Simulation summary

Q: What does r2SCAN give for PtCu5Zn6 in #65?
A: The width of hyperbolic range is 0.00 eV and the mean interband ε2 from 800 to 2500 nm is 31.

Task: estimate the r2SCAN result for Sr2Au4Ga3Bi in #115.
Answer: width of hyperbolic range 0.00 eV and mean interband ε2 from 800 to 2500 nm 36

Task: estimate the r2SCAN result for Ba2Mg4AgIn3 in #115.
Answer: width of hyperbolic range 0.00 eV and mean interband ε2 from 800 to 2500 nm 34

Q: What does r2SCAN give for CaYNi in #63?
A: The width of hyperbolic range is 0.00 eV and the mean interband ε2 from 800 to 2500 nm is 35.

Q: What does r2SCAN give for PdCuZn2 in #123?
A: The width of hyperbolic range is 0.00 eV and the mean interband ε2 from 800 to 2500 nm is 15.

Task: estimate the r2SCAN result for SrMg4Cu in #51.
Answer: width of hyperbolic range 0.00 eV and mean interband ε2 from 800 to 2500 nm 38

Q: What does r2SCAN give for Ca2Mg3Cu2Ga in #8?
A: The width of hyperbolic range is 0.00 eV and the mean interband ε2 from 800 to 2500 nm is 51.

Task: estimate the r2SCAN result for Ni3Zn2P in #166.
Answer: width of hyperbolic range 0.00 eV and mean interband ε2 from 800 to 2500 nm 31

Q: What does r2SCAN give for ScSi2 in #63?
A: The width of hyperbolic range is 0.00 eV and the mean interband ε2 from 800 to 2500 nm is 28.

Q: What does r2SCAN give for Hf2CBi in #194?
A: The width of hyperbolic range is 0.00 eV and the mean interband ε2 from 800 to 2500 nm is 28.

Task: estimate the r2SCAN result for Sc5HfZr2 in Pbam.
Answer: width of hyperbolic range 0.00 eV and mean interband ε2 from 800 to 2500 nm 44

Task: estimate the r2SCAN result for Y3Mg3CuAuGa in P-6.
Answer: width of hyperbolic range 0.00 eV and mean interband ε2 from 800 to 2500 nm 36